Calculated properties

Compound & Case & Functional & Remark & Activation energy (Ea) relative to the adsorbed reactant state [eV] \\
\hline
the reaction MoCl5* → MoCl4* + Cl* on Mo(110) precovered with 14.3 Al per nm² & 1.12 nm² cell & r²SCAN+rVV10//rev-vdW-DF2 & the same calculation in rev-vdW-DF2 missed its lab check on clean surfaces' barriers; it may split as it lands & 0.06 \\